pristine AlN(10-10), surface Al atom (bonded to H and 3 N; 0.1 Å below the adsorbate-free surface's top heavy atom) beside intact adsorbed SiH3(NMe2), adsorbed at an areal density of 1.08/nm²
functional: PBEsol ΔSCF on r2SCAN+rVV10 geometries
remark: its lab check passed, but had no case like this; its calibration, in a metal, may not carry over; at best metastable, as a reacted form is lower
binding energy E_b of the aluminum 2p3/2 level with respect to the vacuum level of the surface without adsorbates (calibrated to one measured line): 77.34 eV